[optB86b-vdW] tetragonal rutile tin dioxide (001) surface, 4.9 Å slab (remark: doubtful: it includes the strain energy of another functional's geometry): surface energy per unit area = 2.31 J m⁻²
[DFT (LDA)] Fe3Pt2Pd3Ni4 (space group P2/m) (remark: doubtful: it includes the strain energy of another functional's geometry): formation energy from the elements = -0.06 eV/atom
[DFT-PBEsol] TiGeSi (001) surface (space group C2/c), 4.3 Å slab: mean nearest-neighbor separation = 2.513 Å, slab thickness between the outermost nuclei = 2.413 Å, smallest interatomic separation = 2.407 Å
[PBE+D3(BJ)] fcc Ca (space group Fm-3m), (110) surface, 9.6 Å film: WF = 2.84 eV; vs experimental value: Ca (Fm-3m): work function 2.9 eV (photoelectric, photocathode table)